First-principles data

Experiment gives Cu2HgGeS4 (Pmn21) a band gap of 1.6 eV (high-temperature orthorhombic). We ran HSE06 on wurtzite-stannite Cu2HgGeS4 in Pmn21 and found that its calculated band-gap energy is 1.30 eV.

When unstrained Sb2S3 (Pnma) is measured, the band gap is 1.78 eV (direct). When stibnite Sb2S3 in Pnma (+1.5% uniaxial strain along [001]) is calculated with LDA, the calculated band-gap energy is 1.23 eV.

When C$_{22}$H$_{19}$NOSe in #1 (under 3 GPa pressure) is calculated with HISS, the calculated band-gap energy is 3.27 eV.

We ran DD-r2SCANH on BiMn$_2$Na$_3$O$_6$ in #5 (+0.75% (001) biaxial strain) and found that its calculated band-gap energy is 2.59 eV.